First-principles data

AlNiRuMg (110) surface (F-43m), film thickness 4.2 Å by optB86b-vdW (remark: doubtful: it includes the strain energy of another functional's geometry) -> surface energy per unit area 1.86 J m-2
RbIO2F2 (Pca21), (100) surface, 12.7 Å film by GAM (remark: doubtful: it includes the strain energy of another functional's geometry) -> surface energy per unit area 0.22 J m-2
Ni<sub>2</sub>Co<sub>2</sub>Ru<sub>3</sub> (010) surface (Cm), film thickness 5.1 Å by r2SCAN (remark: doubtful: it includes the strain energy of another functional's geometry) -> surface energy per unit area 2.57 J m-2
wurtzite AlP (11-20) surface, film thickness 3.9 Å by PBEsol -> surface energy per unit area 0.79 J m-2
Hf<sub>2</sub>MgO<sub>5</sub> (010) surface (Cmcm), film thickness 10.3 Å by LDA (remark: doubtful: it includes the strain energy of another functional's geometry) -> surface energy per unit area 1.98 J m-2
Ni<sub>2</sub>Co<sub>3</sub>Fe (11-20) surface (P3m1), film thickness 7.4 Å by PBEsol -> surface energy per unit area 2.80 J m-2
Li2BaGeO4 (I-42m), (100) surface, 10.8 Å film by SevenNet-0 (machine-learned potential) -> surface energy per unit area 0.75 J m-2
Ta5Mn4Rh (P4/mmm), (101) surface, 11.8 Å film by MACE-MPA-0 (machine-learned potential) -> surface energy per unit area 2.72 J m-2
Al5P2As2Sb (R3m), (11-20) surface, 6.0 Å film by LDA (remark: doubtful: it includes the strain energy of another functional's geometry) -> surface energy per unit area 0.92 J m-2
PdPt<sub>2</sub>B (100) surface (Cmcm), film thickness 5.1 Å by HSE12s (remark: doubtful: it includes the strain energy of another functional's geometry) -> surface energy per unit area 1.53 J m-2
CaGa2Al (Pnma), (001) surface, 16.7 Å film by LDA (remark: doubtful: it includes the strain energy of another functional's geometry) -> surface energy per unit area 0.98 J m-2
TaTi<sub>2</sub>Hf<sub>3</sub>N<sub>6</sub> (010) surface (C2/m), film thickness 14.0 Å by PBEsol -> surface energy per unit area 2.78 J m-2